DFT (r2SCAN) run on RuPt (space group P-6m2), neutral nitrogen at an interstitial site (N(i)), 36 atoms per supercell finished: largest shift of a host atom = 0.390 Å
rSCAN run on AgIn (space group P3m1), (11-20) surface plane, 6.2 Å slab (remark: doubtful) finished: density of states within about 0.2 eV of the Fermi level = 0.249 states/eV per atom
hybrid DFT (HSE06) run on BaSb2O6 (space group P-31m), Sr substituting for Ba, 1 in 6 finished: computed widest gap near the Fermi level = 4.459 eV, computed gap between filled and empty levels = 4.459 eV
PET-MAD-S 1.6 (machine-learned potential) run on NbWTi2O8 (space group Cm) finished: shear modulus (Hill average) = 54.12 GPa, Young's modulus (Hill average) = 145.9 GPa, highest zone-centre vibration of the computed cell = 856.9 cm⁻¹, Poisson's ratio (Hill average) = 0.348, longitudinal speed of sound in a polycrystal = 6.458 km/s, transverse speed of sound in a polycrystal = 3.117 km/s
DFT-PBEsol run on B1 lutetium mononitride, (0 0 1) surface plane, 11.7 Å slab finished: electron affinity = 3.28 eV
DFT-PBEsol run on AgCrSeTe (space group R3m), (11-20) surface, 6.5 Å film finished: mean distance to the nearest neighbour = 2.440 Å, distance between the film's outermost nuclei = 5.052 Å, shortest distance between two atoms = 2.312 Å
DFT-PBEsol run on MgGeO2 (space group Pnma), (0 0 1) surface plane, 15.1 Å slab finished: ionization potential = 5.32 eV
DFT (r2SCAN) run on AlBN2 (space group P3m1), neutral boron-site vacancy (V(B)) (site 2 of 2), -2% biaxial strain in the (0001) plane of the ordered structure, 32-atom supercell finished: net spin moment of the cell = 1 μB, largest spin moment on one atom = 0.322 μB
DFT-PBEsol run on FePtNi6 (space group P4/mmm), neutral antisite iron on the nickel sublattice (Fe(Ni)) (next to 8 Ni and 4 Pt), 32 atoms per supercell finished: density of states within about 0.4 eV of the Fermi level = 1.137 states/eV per atom, spin polarisation near the Fermi level = -48.20 %, net spin moment of the cell = 29.39 μB, largest spin moment on one atom = 2.794 μB
DFT (LDA) run on Ti2AgCu (space group P4mm) finished: density of states within about 0.2 eV of the Fermi level = 0.576 states/eV per atom, mean Fermi velocity = 3.924 10⁵ m/s
DFT (r2SCAN) run on Ga4PN3 (space group P-43m), S substituting for N, 1 in 12 finished: lattice constant a = 4.804 Å, mean distance from the doped site to its 4 nearest neighbours = 2.366 Å, change in volume per atom = 3.735 %
DFT (r2SCAN) run on wurtzite magnesium selenide, (11-20) surface plane, 10.5 Å slab finished: ionization potential = 6.59 eV